Simulation summary

* rhombohedral Al2GaInN4 [R-3m], -3% uniaxial strain parallel to [0001]: GGA-PBEsol wavenumber of the lowest-lying optical phonon at the Brillouin zone centre (negative if imaginary) 114.4 cm⁻¹, lattice thermal conductivity at 300 K, averaged over x, y and z 12.08 W/mK, κph(300 K) perpendicular to the c axis 13.01 W/mK, lattice thermal conductivity in the c direction at 300 K 10.22 W/mK, Tr(κL)/3 at 300 K with zero isotopic mass variance 12.13 W/mK
* rhombohedral Zr2CO [R-3m]: HSE06 ΔHf -1.91 eV atom⁻¹
* trigonal SnGe4C7 [P3m1]: r²SCAN mean density of states in a window of roughly ±0.4 eV centred on EF 0.164 states/eV per atom
* rhombohedral Ca2AsPS6 [R3]: rev-vdW-DF2 wavenumber of the lowest-lying optical phonon at the Brillouin zone centre (negative if imaginary) 42.87 cm⁻¹
* trigonal V2SSeTe2 [P3m1]: LDA (remark: doubtful) ΔHf -0.61 eV atom⁻¹
* tetragonal NiCo2Ta [P4/mmm]: LDA net magnetization 0.17 μB per atom
* tetragonal Ba2SeH2 [I4/mmm], using the Sr2SeH2 cell parameters: HSE06 average distance from each atom to its closest neighbor 2.652 Å, average of the 4 shortest interatomic distances from the Ba site 2.494 Å
* Mg4SiGeO8 [P3m1]: HLE17 electron band mass 0.51 m₀